DFT results

formula & symmetry & case & method & result & measured \\
\hline
RhCo$_{7}$ & P$\bar{6}$m2, hexagonal & under biaxial strain of -1.2% in the (11$\bar{2}$0) plane & r2SCAN meta-GGA & magnetic moment 1.66 μ_B/atom & - \\
FeCoPd & Pnma, orthorhombic & - & DFT (PBEsol) & DOS within ~0.4 eV of E$_{F}$ 0.992 states/eV per atom; spin polarisation near the Fermi level -54.18 %; arithmetic mean of the Voigt and Reuss shear moduli 57.26 GPa; VRH-averaged elastic modulus E 156.7 GPa; maximum atom-resolved spin moment 2.765 μ_B; Hill-averaged Poisson ratio 0.368 & - \\
Mg$_{4}$Pt$_{2}$Ag & R$\bar{3}$m, rhombohedral & under biaxial strain of -0.8% in the (0001) plane & HSE06 hybrid DFT & DOS within ~0.2 eV of E$_{F}$ 0.281 states/eV per atom & - \\
Al$_{2}$Te$_{3}$ & I4$_{1}$md, tetragonal & uniaxial [110] strain of +1.2% & HSE06 hybrid DFT & calculated direct gap E$_{g}$,dir 2.588 eV; strain energy E$_{s}$ 0.259 meV atom⁻¹; uniaxial normal stress (compression negative) 0.210 GPa & unstrained Al2Te3 (hexagonal, P63mc): band gap = 2.3 eV \\
Zr$_{3}$NbAl$_{2}$C$_{2}$ & P3m1, trigonal & under biaxial strain of +2% in the (0001) plane & r2SCAN meta-GGA & mean atomic volume 17.0 Å3/atom & - \\
Cu$_{2}$ZnSnS$_{2}$Se$_{2}$ & P1, triclinic & P1 site ordering, fraction of unlike pairs = 67% & MS-B86bl & calculated band gap 0.18 eV & - \\
MnMoO4 & C2/c & on the lattice of CuMoO4 & rVV10 & maximum atom-resolved spin moment 3.909 μ_B & - \\
PtAu2AgIn2 & R3m & - & DFT-LDA & DOS within ~0.2 eV of E$_{F}$ 0.393 states/eV per atom & - \\